First-principles data

Ba$_2$VN$_3$ (Cmce, #64) | r2SCAN | density: 5.52 g/cm³ | energy above competing phases: -181 meV/atom | cohesive energy: 5.15 eV/atom
TaB (Cmcm) | r2SCAN | states at Fermi level: 0.204 per eV per atom
Hg$_2$GeSiAs$_4$ (I$\bar{4}$, #82) | r²SCAN+rVV10, with faces that a learned potential relaxed and DFT didn't | formation energy of a 5 nm particle, from slabs that a learned potential relaxed and DFT didn't: 0.124 eV per atom
Sc$_4$TaN$_5$ (R$\bar{3}$m, #166) | r2SCAN | mean surface energy of the equilibrium shape: 1.422 J/m² | share of the equilibrium shape on its main form of face: 100 % | flatness of the equilibrium shape: 1 | elongation of the equilibrium shape: 1 | sphericity of the equilibrium shape: 0.81 | formation energy of a 5 nm particle: -1.860 eV per atom